| Crystal | Symmetry | Case | Method | Remark | Result |
|---|---|---|---|---|---|
| gas-phase reaction Be(OiPr)2 → Be(OH)(OiPr) + propene | - | - | ωB97M-V//PBE0-D3(BJ) | not checked against measurements | ΔH_298K for the reaction 56.1 kJ mol⁻¹; reaction Gibbs energy, Δ_rG, at T = 298 K and p = 1 bar 3 kJ mol⁻¹; reaction Gibbs energy, Δ_rG, at T = 500 K and p = 1 bar -37 kJ mol⁻¹; reaction Gibbs energy, Δ_rG, at T = 700 K and p = 1 bar -76 kJ mol⁻¹ |
| Na–Ba pair (neutral atoms, isolated) | - | lowest unrestricted SCF solution located | scalar-relativistic ωB97M-V | unlike r2SCAN's | net number of unpaired electrons at 0.5 Å 3; net number of unpaired electrons at 0.9 Å 1 |
| Si-for-Mo substitution in a freestanding 2H-phase MoTe2 monolayer | - | - | dielectric-dependent range-separated hybrid r²SCAN | such values missed their lab check | (0/-) CTL above the VBM 0.97 eV; (0/-) CTL below the CBM 0.93 eV; ε(0/-1) vs. vacuum -4.43 eV |
| elementary step MoO2I* → MoO2* + I* on Si-terminated MoSi2(10-11) (hexagonal phase) | - | - | r²SCAN+rVV10//rev-vdW-DF2 | this method puts whole depositions too far uphill; the surface itself rearranges | Δ_rE for separately adsorbed species -0.12 eV |
| wurtzite indium nitride | - | C interstitial (C_{i}) | DFT (r2SCAN) | - | carbon Bader net charge at a total defect charge of +4 1.56 e |
| gas-phase dissociative ionization e⁻ + HNEtMe → CH3NHCHCH3 + H⁺ + 2 e⁻ | - | parent molecule: ethylmethylamine | r²SCAN-D4//ωB97X-D3(BJ) | - | thermochemical threshold E_th(0 K) 17.22 eV |
| monoclinic (P21/c) HfO2 with La on 6.25% of the cation sites, Al on 6.25% of the cation sites and compensating vacancies on 3.12% of the O sites | - | stress-free, one quasi-random Hf28La2Al2O62 cell | HSE06 on r²SCAN+rVV10 geometries | not checked against measurements | calculated E_gap (counting any defect levels) 5.69 eV |
| Si (Fd-3m) with Ge on 1.85% of the Si sites (9.2×10²⁰ cm⁻³) | - | periodic array of neutral dopants, at the undoped r2SCAN lattice, no spin-orbit coupling | HSE06 on r²SCAN geometries | not checked against measurements | ratio of free-carrier concentration in the host bands to dopant concentration 0.00; calculated undoped band-gap energy E_g0 1.149 eV; calculated bandgap from the top of the filled bands to the bottom of the empty bands in the doped cell, on the sampled k-mesh 1.141 eV |
| amorphous Al2O3 with 7.2 OH per nm² | - | reaction O-H* + MoO2Cl2 → O-MoO2Cl* + HCl at a full inhibitor layer of pyridine (bound by pyridine → pyridine*; 0.9 per nm²), 1.11 nm² cell, gas at 10 Pa | transition-state theory on ωB97M-V//r²SCAN+rVV10 | not checked against measurements; one patch of a glass that a learned potential made; the slab has a lower form; with estimated vibrations | Arrhenius activation energy at 400 °C, relative to the adsorbed state 1.01 eV; base-10 logarithm of the unimolecular rate constant from the adsorbed state in s⁻¹ at 400 °C 5.7; log10 of the reaction probability per surface collision at 400 °C 0.0 |
| gaseous InMeEt⁺ | - | cation of: ethyl(methyl)indium | ωB97M-V//ωB97X-D3(BJ) | - | ground-state multiplicity 1 |
| Lu2ReC2 | #62 | structure optimized with r2SCAN, axes chosen so that c > a > b | r²SCAN with spin–orbit coupling + Boltzmann transport with a constant mean free path | the same calculation in r2SCAN missed its lab check | 295 K Hall concentration (unsigned, from the mean Hall coefficient) 1.63 ×10²² cm⁻³; μ_H/λ at 295 K (mean free path λ in nm) 1.44 cm²/(V s) |
| Ta5GeB2 | #140 | after r2SCAN structural relaxation | HSE06 + Boltzmann transport with a constant mean free path | not checked against measurements | transverse orbital magnetoresistance Δρ/ρ at Bλ = 100 T nm (averaged over three axes) 2.1 %; transverse orbital magnetoresistance Δρ/ρ at Bλ = 1000 T nm (averaged over three axes) 58 %; longitudinal orbital MR (three-axis average, field × mean free path = 100 T nm) 0.67 %; longitudinal orbital MR (three-axis average, field × mean free path = 1000 T nm) 9.9 % |